[RPBE] a single Mo adatom on Mo(110) with Co in a quarter of its top layer (remark: the same calculation in r2SCAN+rVV10 missed its lab check on metal adatoms; the added element's arrangement is assumed): adsorption energy from the free atom (negative if bound) = -4.790 eV
[r2SCAN meta-GGA] layer-ordered wurtzite GaN with Sc on 25% of cation sites, filling one basal plane after the next adjacent one, stress-free, Ga36Sc12N48 cell, uniform polarization reversal through the layered hexagonal structure: spontaneous polarization (half the charge switched along c) = 123.6 μC/cm²
[a collision-limit estimate on PBE0-D3(BJ)] gas-phase reaction As(iPr)Cl2 → AsCl2 + iPr (remark: not checked against measurements): log10 of an upper bound on the high-pressure rate constant in s⁻¹ (200 °C) = -6.2, log10 of an upper bound on the high-pressure rate constant in s⁻¹ (300 °C) = -1.7, log10 of an upper bound on the high-pressure rate constant in s⁻¹ (400 °C) = 1.4
[ωB97M-V/SMD//B3LYP-D4 with 12 explicit outer waters] [Zn(CH4N2S)(H2O)5]2+ (solvent: water), octahedral, singlet, ligand bound by 1 S; ligand, in any protonation state: thiourea: total intrinsic atomic orbital charge on the outer waters = 0.48 e
[rev-vdW-DF2] CHCCCHCHC* on Ni/Si-terminated NiSi(111): shortest bond from adsorbate C to surface Si = 1.87 Å, shortest bond from adsorbate C to surface Ni = 1.96 Å, longest C-C bond length within the adsorbate = 1.50 Å, longest C-H bond length within the adsorbate = 1.10 Å
[optB88-vdW//rev-vdW-DF2] dissociation of surface-bound cyclo[CH(SiI2)CHCHCHCH] into cyclo[CH(SiI)CHCHCHCH]* and I* on TaSi2(10-12) terminated by Si (remark: the same calculation in rev-vdW-DF2 missed its lab check; the surface itself rearranges): activation barrier from the adsorbed reactant = 0.23 eV
[rev-vdW-DF2] Pd: shortest Pd-Pd distance = 2.769 Å
[HSE06 hybrid DFT] wurtzite-type ZnO with sodium substituted on 4.17% and aluminum on 4.17% of the cation sites, stress-free, one quasi-random Zn44Na2Al2O48 cell, single domain (remark: not checked against measurements): elastic constant C11 = 206 GPa, elastic constant C12 = 115 GPa, elastic constant C13 = 100 GPa, elastic constant C33 = 209 GPa, elastic constant C44 = 43 GPa
[LC-ωPBE + transition-state theory with a kT/h prefactor] near-interface Ge dangling bond with two Si and one Ge back-bonds at SiO2 on strain-relaxed Si0.5Ge0.5(001), 0.9 Å into the Si0.5Ge0.5 from interface 1, total charge 0, reaction: Ge• + H2O → Ge-OH + H (remark: one path at one site in one model; the released atom ends up bonded, not free; the products have a lower arrangement; not checked against measurements): log10 of the zero-point-corrected reverse rate per second (at 125 °C) = 6.8, log10 of the zero-point-corrected reverse rate per second (at 400 °C) = 9.6
[rev-vdW-DF2] SH on P's site in free-standing monolayer phosphorene: most stable charge with Fermi level in mid gap = 0.00 e
[HSE06 hybrid DFT] bilayer of a-HfO2 on top of a-InGa3Zn2O8, In atom (bonded to 6 O at 2.03 to 2.48 Å; 3.9 Å from the defect's centre; 3.6 Å into the amorphous InGa3Zn2O8 from the interface) at C on O's site with added H (charge +3; 0.7 Å into the amorphous InGa3Zn2O8 from the interface) in a stack (remark: one small model of the interface; includes a wider rearrangement of the stack; atoms move off their sites; a lower structure may be missing): intrinsic-atomic-orbital (IAO) charge of In (ground state) = 1.21 e
[DD-RSH-CAM] bixbyite In2O3, point defect K_{i} (remark: a lower state may be missing; this method missed its lab check): highest stable charge = 1 e, lowest stable charge = 0.00 e